{"compound": "C_O-H complex near the a-Al₂O₃/a-InGaZn₄O₇ interface", "system": "0.3 Å into the amorphous Al2O3 from interface 1", "method": "DFT (r2SCAN)", "remark": "one site in one model; includes a wider rearrangement of the stack; its depth differs with its charge; the passivant doesn't stay bonded at the defect; a nearby site is lower; a lower state of another sort isn't counted; an unsure charge correction; not checked against measurements", "passivation energy with respect to molecular H₂ for EF at midgap of amorphous InGaZn₄O₇ (exothermic < 0) [eV]": -1.13}
{"compound": "gaseous GeO", "system": "name: germanium monoxide", "method": "binary-encounter-Bethe (BEB) theory on G0W0 levels//ωB97X-D3(BJ)", "remark": "not checked against measurements", "total ionisation cross section σ_ion for 12 eV electrons [Å²]": 0.177, "total ionisation cross section σ_ion for 15 eV electrons [Å²]": 0.906, "total ionisation cross section σ_ion for 20 eV electrons [Å²]": 2.10, "total ionisation cross section σ_ion for 30 eV electrons [Å²]": 3.63, "total ionisation cross section σ_ion for 50 eV electrons [Å²]": 4.83, "total ionisation cross section σ_ion for 70 eV electrons [Å²]": 5.08}
{"compound": "cubic HfN", "space_group": "Fm-3m", "system": "free-standing 0.43 nm diameter [111] nanowire, 10 atoms per repeat, as Hf5N5, in a competing spin state with moments of up to 0.24 μB that sum to 0.67 μB", "method": "DFT (r2SCAN)", "remark": "magnetic here, unlike the bulk, perhaps spuriously; not relaxed again in its lowest spin state; a lower magnetic state may have been missed", "total energy per 10-atom cell referenced to the spin configuration whose moments reach 0.24 μB and add up to 0.63 μB [eV]": 0.009}
{"compound": "bare Pt(111)", "system": "ordered monolayer of the alkyne C8H6 (R-C≡CH → RCC* + ½ H2, R = phenyl), 3.75 molecules per nm², 1 per cell", "method": "r2SCAN+rVV10 on rev-vdW-DF2 geometries", "remark": "not checked against measurements", "monolayer formation energy per molecule from the uncoated substrate and the vapor (negative values favorable) [eV]": -2.01, "work function of the bare surface [eV]": 5.85}
{"compound": "clean CoO(100) surface", "system": "reaction CoCl2(CO)* + CO(g) → CoCl2(CO)2* at a top Co atom (originally bonded to 5 O), 1.42 nm² cell", "method": "RPBE//r2SCAN+rVV10", "remark": "not checked against measurements; a state is an ion pair, not a neutral adsorbed molecule; a state may be metastable; another spin state is close in energy; its electronic state is in doubt", "reaction energy ΔE for taking up the ligand [eV]": -0.76}
{"compound": "the reaction SiF3* → SiF2* + F* on Co/Si-terminated CoSi2(110)", "method": "harmonic transition-state theory on r2SCAN+rVV10//rev-vdW-DF2", "remark": "the same calculation in rev-vdW-DF2 missed its lab check on barriers", "log10 k_fwd (s⁻¹) at 200 °C": 7.1, "log10 k_fwd (s⁻¹) at 300 °C": 8.1, "log10 k_fwd (s⁻¹) at 400 °C": 8.8, "log10 of the backward rate constant in site⁻¹ s⁻¹ at 300 °C and unit coverages": 11.4}
{"compound": "germanium (100) surface (2×1) whose dimers each carry one hydrogen atom and one OH group, with all the groups on the same side of the row", "system": "Si atom (in Cl5Si2; bonded to 2 Cl and Si, and to O of the surface) of the adsorbed product of the step O-H* + Si2Cl6 → O-Si(SiCl3)Cl2* + HCl (SiCl3 = trichlorosilyl), coverage 0.78 per nm²", "method": "r2SCAN ΔSCF on r2SCAN+rVV10 geometries", "remark": "its lab check passed, but had no case like this; the product may have lower forms", "BE(Si 2p3/2) relative to E_vac of the surface prior to adsorption (single-line experimental calibration) [eV]": 107.26}
{"compound": "tetragonal (P42/nmc) Hf0.5Zr0.5O2 with Mg on 6.25% of the cation sites and Ta on 12.5% of the cation sites", "system": "stress-free, one quasi-random Hf13Zr13Ta4Mg2O64 cell", "method": "hybrid DFT (HSE06)", "remark": "not checked against measurements; the tetragonal cell is distorted, and is tetragonal only on average", "orientationally averaged ε∞": 4.57}
{"compound": "F at a subsurface interstitial site of Si-terminated PtSi(011)", "system": "axes b < a < c, the most weakly bound atom of an adsorbed layer of 5.1 F atoms/nm² (4 per cell), with the others left on the surface, most stable site 2.37 to 4.73 Å deep", "method": "rev-vdW-DF2", "F vib. freq. (fixed host, min. of 3 modes) [cm⁻¹]": 175, "vibrational wavenumber of F in the frozen host (intermediate mode of three) [cm⁻¹]": 260, "highest of three vibrational eigenfrequencies with only the F atom free to move [cm⁻¹]": 611}
{"compound": "monoclinic Ga₂O₃", "system": "Zr replacing Ga neighboring a vacant O site, on the Ga site with 6 O neighbours at a mean 2.00 Å and the O site with 4 Ga neighbours at a mean 2.01 Å, net spin 1 μB at charge +2 and 0 μB at charge +1, in a metastable form at charge +2 and +1", "method": "DD-r2SCAN", "remark": "one charge is never the lowest (negative U); the pair isn't bound at some charges; from an extrapolated curve; such barriers missed their lab check, and real ones can be far lower", "electron capture barrier Eb (classical, CCD, initial charge state q = +2) [eV]": 0.32}
{"compound": "SiGe (F-43m) with O on 3.12% of the Ge sites (7.3×10²⁰ cm⁻³)", "system": "ordered alloy, periodic array of neutral dopants, at the undoped r2SCAN lattice, site symmetry mm2, no spin-orbit coupling", "method": "DFT (r2SCAN)", "remark": "not checked against measurements", "dopant-induced energy shift of the lowest-lying state split from the valence-band edge [eV]": -0.242, "lowest-sublevel spectral weight of the split valence band edge Ev [%]": 18, "energy shift upon doping of the second-lowest component of the split valence band maximum [eV]": -0.171, "VBM spectral weight (second split component from the bottom) [%]": 28, "shift of the third-lowest valence-band-edge sublevel upon doping [eV]": 0.017, "spectral weight of the third-lowest level of the split top of the valence band [%]": 30}
{"compound": "gas-phase dissociative electron attachment e⁻ + PdH(hfac) → Pd(hfac)⁻ + H", "system": "hfac: hexafluoroacetylacetonato", "method": "ωB97M-V//ωB97X-D3(BJ)", "remark": "not checked against measurements", "0 K thermochemical limit for the reaction [eV]": 0.27}